compound, space group, system, theory, remark, result
α-cristobalite SiO2(101) with 4.9 single silanols per nm², -, "C atom (in a molecule with no bond to the surface; bonded to 3 H and C; one of 3 alike) of intact adsorbed tBuCOOH, coverage 0.61 per nm²", r2SCAN ΔSCF on r2SCAN+rVV10 geometries, not checked against measurements, core-level C 1s binding-energy shift (relative to C bonded to 3 H and C in gaseous tBuCOOH) -0.11 eV; initial-state part of the C 1s shift (relative to C bonded to 3 H and C in gaseous tBuCOOH) 0.38 eV; final-state (screening) part of the C 1s shift (relative to C bonded to 3 H and C in gaseous tBuCOOH) -0.49 eV
Cl-covered Si(100)-p(2×1) with all dimers doubly occupied (one Cl per dimer Si), -, "C atom (bonded to H and 2 N) of intact adsorbed imidazole, surface coverage 0.85 nm⁻²", HSE06 ΔSCF on r2SCAN+rVV10 geometries, "not checked against measurements; a bond of the surface opens; less sure, as electrons probably drifted into a level that the hole pulls down", core-level C 1s binding-energy shift (relative to C bonded to H and 2 N in gaseous imidazole) 0.90 eV
"Ru(0001), with a full layer of H in fcc hollows", -, "C atom (bonded to 3 H, and to 3 Ru of the surface) of intact adsorbed CH2, coverage 0.99 per nm²", r2SCAN ΔSCF on r2SCAN+rVV10 geometries, not checked against measurements; a bond of the surface opens, "ΔEB(C 1s) relative to C bound to 4 H in CH4(g), with the adsorbate-free work function φ added to the Fermi-referenced EB -1.95 eV; C 1s BE shift due to initial-state effects, relative to C with bonds to 4 H in CH4 vapor, with the adsorbate-free surface's WF added 2.19 eV; final-state (FS) term of the C 1s CLS (ref. C bound to 4 H in CH4 gas, adsorbate-free surface WF added) -4.14 eV"
a-HfO2 (6.7 OH/nm²), -, "C atom (bonded to 2 O and C, and to O of the surface) of intact adsorbed CF3COOH, surface coverage 0.84 nm⁻²", PBEsol ΔSCF on r2SCAN+rVV10 geometries, "not checked against measurements; one small patch, and a learned potential made the glass; at best metastable, as a reacted form is lower; a bond of the surface opens", C 1s XPS chemical shift referenced to the C atom bonded to C and 2 O in the free CF3COOH molecule -2.37 eV
a-Al2O3 (7.2 OH/nm²), -, "C atom (bonded to O and 2 C; one of 2 alike) of intact adsorbed acetylacetone (enol), surface coverage 0.90 nm⁻²", r2SCAN ΔSCF on r2SCAN+rVV10 geometries, "not checked against measurements; one small patch, and a learned potential made the glass; the surface is metastable, as it has a lower form; less sure, as electrons probably drifted into a level that the hole pulls down", "C 1s core-level binding energy shift ΔEB referenced to C bonded to O and 2 C in the free Hacac molecule (1.31, 1.38 and 1.49 Å from its heavy neighbors) 0.22 eV; final-state (screening) part of the C 1s shift (relative to C bonded to O and 2 C in gaseous Hacac, 1.31, 1.38 and 1.49 Å from its heavy neighbours) -1.00 eV"
bare W(110), -, "C atom (in C2H5O; bonded to 2 H, O and C) of reacted Si(OEt)4 (split into C6H15O3Si (on W) and C2H5O (on W)), coverage 0.88 per nm²", PBEsol ΔSCF on r2SCAN+rVV10 geometries, not checked against measurements; other products may be lower, "core-level C 1s binding-energy shift (relative to C bonded to 2 H, O and C in gaseous Si(OEt)4, after adding the adsorbate-free surface's work function) -0.77 eV"
4H-SiC, P63mc, "C on Si's site next to interstitial H, 4H polytype, charge -1, on the Si site with 4 C at 1.88 to 1.89 Å, atom: C with 3 Si at 1.78 Å, 1.6 Å from the defect", r2SCAN ΔSCF, such values missed their lab check, C 1s core-level shift relative to the same site in the perfect crystal -2.21 eV; C 1s core-level shift with respect to the site-averaged pristine bulk value -2.24 eV; C 1s initial-state CLS vs. the equivalent site in defect-free bulk -1.99 eV; screening contribution to the C 1s binding-energy shift with respect to the corresponding site in the pristine crystal -0.22 eV
monoclinic zirconium oxide, "P2_1/c, no. 14", "complex of a C-on-O substitution and a C-on-O substitution, charge +2, on the O site with 3 Zr at 2.05 to 2.16 Å, atom: C with 1 C at 1.25 Å and 3 Zr at 2.36 to 2.75 Å, part of the defect", HSE06 ΔSCF on r2SCAN geometries, such values missed their lab check, C 1s XPS chemical shift vs. interstitial C (q = +4) -8.18 eV
(2×2) phase of fcc-site O on Ir(111) at 1/4 ML coverage, -, "C atom (in C4H10AlO; bonded to 3 H and C; C-C 1.51 Å) of reacted AlMe2(OiPr) (split into C4H10AlO (on Ir and O) and CH3 (on O)), surface coverage 0.98 nm⁻²", RPBE ΔSCF on r2SCAN+rVV10 geometries, not checked against measurements; other products may be lower, "core-level C 1s binding-energy shift (relative to C bonded to 3 H and C in gaseous AlMe2(OiPr), after adding the adsorbate-free surface's work function) -0.80 eV"
bare β-Si3N4(0001), -, "C atom (bonded to O, and to N and Si of the surface) of intact adsorbed CO, coverage 0.67 per nm²", PBEsol ΔSCF on r2SCAN+rVV10 geometries, "not checked against measurements; the surface is metastable, as it has a lower form; less sure, as electrons probably drifted into a level that the hole pulls down", C 1s XPS chemical shift referenced to the C atom bonded to O in the free CO molecule -3.46 eV
"CoSi2(111) without adsorbates, its outer trilayer consisting of one Co plane between two Si planes", -, "C atom (bonded to 2 C and N) of intact adsorbed aniline, surface coverage 0.91 nm⁻²", r2SCAN ΔSCF on r2SCAN+rVV10 geometries, not checked against measurements, "core-level C 1s binding-energy shift (relative to C bonded to N and 2 C in gaseous aniline, after adding the adsorbate-free surface's work function) -0.27 eV; initial-state part of the C 1s shift (relative to C bonded to N and 2 C in gaseous aniline, after adding the adsorbate-free surface's work function) 1.92 eV; final-state (screening) part of the C 1s shift (relative to C bonded to N and 2 C in gaseous aniline, after adding the adsorbate-free surface's work function) -2.19 eV"
bare Mo(110) slab, -, "C atom (in C4H4S; bonded to H, C and S, and to Mo of the surface) of reacted thiophene (rearranged), surface coverage 0.89 nm⁻²", PBEsol ΔSCF on r2SCAN+rVV10 geometries, not checked against measurements; other products may be lower, "core-level C 1s binding-energy shift (relative to C bonded to H, C and S in gaseous thiophene, after adding the adsorbate-free surface's work function) -1.94 eV"
nitrogen-containing SiO2 on the ±(0001) surfaces of 4H-SiC, -, C atom (bonded to 4 Si at 1.82 to 2.01 Å; 1.8 Å from the defect's centre; 1.2 Å into the 4H-SiC from the interface at the Si face (0001) of 4H-SiC) at a Si dangling bond (backed by three C) (charge +1; 1.1 Å into the 4H-SiC from the interface at the Si face (0001) of 4H-SiC) in a stack, PBEsol ΔSCF on HSE06 geometries, atoms' shifts narrowly missed their lab check; one small model of the interface, C 1s CLS vs. the mean BE inside defect-free 4H-SiC 1.14 eV; initial-state contribution to the C 1s core-level shift relative to the mean line position inside defect-free 4H-SiC 1.18 eV; final-state contribution to the C 1s core-level shift relative to the mean line inside defect-free 4H-SiC -0.04 eV
bare Cu(111), -, "C atom (bonded to N, and to 3 Cu of the surface) of intact adsorbed CN, coverage 1.14 per nm²", PBEsol ΔSCF on r2SCAN+rVV10 geometries, not checked against measurements, "ΔEB(C 1s) relative to C bound to 4 H in CH4(g), with the adsorbate-free work function φ added to the Fermi-referenced EB -1.75 eV"